HISS predicts that Al-site Mg in rhombohedral perovskite lanthanum aluminium oxide (M_tot = 2 μ_B at q = +1, M_tot = 1 μ_B at q = 0) (remark: this method missed its lab check) has a transition level above valence band (+1/0) of 0.57 eV and a transition level below conduction band (+1/0) of 5.59 eV.

r2SCAN gives V_P + O near the Al2O3/InP(001) interface with In termination (2.0 Å into InP from interface 1 (cation-terminated top (001) face of InP, in contact with Al2O3)) (remark: one site in one model; a metastable level in HSE06; includes a wider rearrangement of the stack; the same calculation in HSE06 missed its lab check) a transition level above valence band of InP (+1/0) of 0.97 eV and a transition level above valence band of InP (0/-1) of 0.51 eV.

one-shot HSE06 on r2SCAN+rVV10 orbitals and geometries predicts that a free-standing (010) slab of polar orthorhombic (Pca21) Hf0.5Zr0.5O2 with 6 cation layers (polar along c, Hf and Zr ordered in alternate layers, after adsorption of 2 H2O on each face of the 27 Å² cell) (remark: not checked against measurements) has an energy relative to the bulk monoclinic (P21/c) phase and free H2O at 0 K of 49.6 meV per cation.

ωB97M-V//ωB97X-D3(BJ) predicts that the post-reactive complex in the gas-phase reaction of RuHCl3 with H2 to give RuH2Cl2 and HCl (singlet spin state) (remark: not checked against measurements; a ground state's spin is unsure) has an enthalpy at 298 K relative to the separated reactants of -3.0 kJ/mol.

binary-encounter-Bethe (BEB) theory on G0W0 levels//ωB97X-D3(BJ) gives gaseous CrO2(OH) (name: hydroxodioxochromium) (remark: not checked against measurements) a peak total electron-impact ionization cross section of 8.36 Å² and an electron energy at the peak of the ionization cross section of 100 eV.

r2SCAN+rVV10 predicts that the reaction Ge-Ge + H2O → Ge-OH + H-Ge of one molecule with one Ge-Ge bond in non-crystalline GeSe (representative site, bond length 2.56 Å, first shell of attacked Ge: 1 Se + 2 Ge, first shell of leaving Ge: 1 Se + 3 Ge at 98°, 128°, 132° to the bond) (remark: barely checked against measurements; a learned potential made the glass; probably about 0.2 eV too low, to judge by coupled cluster on molecules; the attacked bond doesn't fully break; includes a lasting rearrangement of the glass) has a transition-state energy (relative to the free gas and the empty glass) of 1.60 eV.

r2SCAN predicts that an In atom (bonded to 6 O; 3.55 Å from the defect) at interstitial H (charge -1; as H on metal; nearest metals Ga at 1.6 Å, In at 2.9 Å, In at 3.1 Å, Zn at 3.2 Å and In at 3.3 Å) in a-InGaZnO (In:Ga:Zn = 10:1:1) (remark: such values missed their lab check, which had only other elements; a learned potential made the glass; the structure isn't a minimum in HSE06; usually not the lowest form at this charge) has a quadrupole coupling C_Q of ¹¹⁵In of -181 MHz and a field-gradient asymmetry η of 0.25.

r2SCAN on r2SCAN+rVV10 geometries gives a C atom (bonded to H and 2 C, and to La of the surface) of intact adsorbed acetylacetone (enol) on La2O3(0001) (hexagonal phase, clean surface) (adsorbate coverage of 0.83 per nm²) (remark: at best metastable, as a reacted form is lower; a little less sure, as it converged slowly) a Bader charge of C (with the core hole, counting its charge) of -1.25 e and an adsorbate's gain of Bader electrons with the core hole (which overstates the charge transfer) of 0.22.

rev-vdW-DF2 predicts that TaCl5* + Si* → TaCl4* + SiCl* on Si-terminated TaSi2(10-12) with a Si precoverage of 11.8 per nm² (surface cell area 1.53 nm²) (remark: the surface itself rearranges) has a Ta-Cl distance in the transition state (breaking bond) of 3.16 Å, a Cl-Si distance in the transition state (forming bond) of 2.24 Å, a magnitude of the transition state's imaginary frequency (rigid slab) of 21 cm-1, a net Bader charge on the adsorbate in the transition state of -0.09 e and a zero-point correction to the forward barrier of -0.02 eV.

PBEsol on HSE06 geometries predicts that interstitial Ca in Si (elemental silicon) (charge 0, spin 1, about C3v symmetry, nucleus: Si with 4 Si at 2.35 to 2.36 Å, 5.97 Å from the atom with the most spin, mean of 6 alike) (remark: probably depends on the cell's size) has a net spin on the atom (in its Voronoi cell) of 0.010 electrons.

RPBE//rev-vdW-DF2 gives the reaction Rh(hfac)(CO)2* → Rh(CF3C(O)CC(CF3)O)(CO)2* + H* on Rh(211) precovered with 10.1 H per nm² (1.78 nm² cell, hfac: hexafluoroacetylacetonate) (remark: the barrier may be far too high, as the path may not begin at the reactant's lowest pose; the reactant is unbound in this method, so this means little) an activation barrier from the adsorbed reactant of 1.03 eV.

r2SCAN-D4//ωB97X-D3(BJ) predicts that the gas-phase ligand-exchange reaction SiH(CH3)3 + GeH4 → SiH2(CH3)2 + GeH3CH3 (remark: not checked against measurements) has a reaction enthalpy at 298 K of 19.0 kJ/mol.

PBEsol on HSE06 geometries gives a Si dangling bond (backed by three Si, a model of the Pb1 centre) with added F (charge 0; 0.4 Å into the Si from the interface; nearest its centre are F at 0.8 Å, Si at 0.8 Å and Si at 2.6 Å) in a stack of Si4O5N2 on (001)-oriented Si (remark: atoms' shifts narrowly missed their lab check; one small model of the interface) an initial-state O 1s binding-energy shift caused by the defect (one atom 3.2 Å from the defect's centre) of -0.18 eV, an initial-state Si 2p binding-energy shift caused by the defect (one atom 3.3 Å from the defect's centre) of -0.03 eV, an initial-state N 1s binding-energy shift caused by the defect (one atom 3.4 Å from the defect's centre) of -0.08 eV, an initial-state O 1s binding-energy shift caused by the defect (one atom 3.4 Å from the defect's centre) of -0.13 eV, an initial-state O 1s binding-energy shift caused by the defect (one atom 3.6 Å from the defect's centre, the lower in value of 2 sorts there) of -0.05 eV and an initial-state O 1s binding-energy shift caused by the defect (one atom 3.6 Å from the defect's centre, the higher in value of 2 sorts there) of 0.05 eV.

ωB97M-V/SMD//B3LYP-D4 with no outer waters gives the aqueous [Bi(C5H7O2)(OH)(H2O)2]⁺ ion (roughly square pyramidal, singlet, ligand bound by 2 carbonyl O; ligand, in any protonation state: acetylacetonate) a HOMO energy of -9.193 eV, a LUMO energy (may be a diffuse state) of 0.371 eV, a continuum solvation energy of -298.7 kJ/mol and a dipole moment (about the center of mass) of 4.22 D.

r2SCAN+rVV10 predicts that a surface Cu atom (bonded to 9 Cu, and to I and In of the adsorbate; level with the adsorbate-free surface's top heavy atom) beside reacted InI3 (split into In (on Cu) and 3 × I (on Cu)) on clean Cu(111) surface (adsorbate coverage of 1.14 per nm²) (remark: other products may be lower) has a shortest bond length Cu-Cu of 2.49 Å, a longest bond length Cu-Cu of 2.55 Å, a bond length Cu-I (to the adsorbate) of 2.82 Å and a bond length Cu-In (to the adsorbate) of 2.93 Å.

r2SCAN predicts that Mn incorporated on an interfacial Sc lattice site in a commensurate Al3Sc(111)/Ti(0001) heterostructure (occupying the Sc lattice site 3.6 Å from the boundary plane, 0.87 nm² of interface per impurity atom, 1:4 surface cell coincidence, in-plane misorientation 0°, Ti slab strained by -1.6% and -1.6%) (remark: not checked against measurements; an idealized interface, with no sites tried inside the Ti) has a segregation energy from a substitutional site in bulk Al3Sc (negative if bound) of -0.10 eV.